First-principles data

GGA-PBEsol run on tetragonal B2PN (#122) finished: V/N = 8.5 Å^3/atom
HSE run on tetragonal ZnNiV4 (#123) finished: V/N = 12.7 Å^3/atom
HSE run on monoclinic InKS (#11) finished: V/N = 31.3 Å^3/atom
GFN1-xTB (tight binding) run on monoclinic SnGeSi (#12), (100) biaxial strain, ε = -1.6% finished: V/N = 25.2 Å^3/atom